First-principles data

Formula & Case & Theory & Remark & log₁₀(k_0/s⁻¹) at 900 °C, with the zero-point term absorbed into the prefactor k_0 \\
\hline
a-SiC:H (42 at.% H, Si₄₀C₄₄H₆₀) & reaction Si-Si + H2S → Si-SH + H-Si of one molecule with one Si-Si bond, one representative reaction site, Si(a)–Si(b) = 2.39 Å, attacked Si(a) bonded to 1 H, 2 C, 1 Si, leaving Si(b) bonded to 2 C, 2 Si, ∠Si(a)–Si(b)–X = 95°, 115°, 130° & transition-state theory on r2SCAN+rVV10 & not checked against measurements; the glass is a bond-switching model; other bonds change too; no tunnelling or back reaction & 13.4 \\